{"formula": "amorphous Zr90Ta10 oxide", "xc": "r²SCAN+rVV10", "remark": "a learned potential made the glass; this method failed its lab check; its conductivities tend to be low", "vibrational thermal conductivity at 600 K in the Allen–Feldman model [W/mK]": 1.17}
{"formula": "amorphous C57Si28O10H5 at 2.458 g/cm³", "xc": "r²SCAN+rVV10", "remark": "a learned potential made the glass; this method failed its lab check; its conductivities tend to be low", "vibrational thermal conductivity at 100 K in the Allen–Feldman model [W/mK]": 0.408, "vibrational thermal conductivity at 150 K in the Allen–Feldman model [W/mK]": 0.633, "vibrational thermal conductivity at 200 K in the Allen–Feldman model [W/mK]": 0.800, "vibrational thermal conductivity at 250 K in the Allen–Feldman model [W/mK]": 0.920, "vibrational thermal conductivity at 400 K in the Allen–Feldman model [W/mK]": 1.12, "vibrational thermal conductivity at 500 K in the Allen–Feldman model [W/mK]": 1.19}